Computed values

formula  space group  functional  remark  bulk-to-shear modulus ratio  longitudinal wave speed cL [km s⁻¹]  transverse speed of sound [km s⁻¹]  Debye-averaged speed of sound [km s⁻¹]  Debye temp. [K]  minimum phonon thermal conductivity [W/m-K]
Ba2HfAs3  Cmcm  r2SCAN+rVV10  metallic, and in good metals electrons carry most of the heat  1.95  3.54  1.95  2.18  209  0.43